Calculations on CuGeI3 (space group P2_1/m, #11) with r²SCAN+rVV10 yield a mass density of 5.41 g cm⁻³ and a cohesive energy E_c of 2.75 eV per atom.
Calculations on RbGeCl3 (space group P21/m) with DD-RSH-CAM with spin-orbit coupling yield a calculated E_g^dir − E_g (DD-RSH-CAM) of 0.02 eV.
With r²SCAN+rVV10, we obtain for a (110)-oriented surface of Pt3In3Ga4 (space group Im-3m, #229) an electron work function of 4.19 eV.
With r²SCAN (Freysoldt), we obtain for Se in strained Al39Ga9N48 (ε = +1%) a (+/−) transition level depth of -0.370 eV, a defect correlation energy U of 0.844 eV and a photoionization energy of 0.346 eV.